SevenNet-0 (machine-learned potential) run on ScAuSnS2Se (space group Cmcm, no. 63), As substituting for Se (As_Se), 1 out of 6 finished: substitution energy E_sub = 1.33 eV
LDA run on Ca5Al4 (space group C2/m) finished: electronic density of states near the Fermi level (within about 0.4 eV) = 0.757 states/eV per atom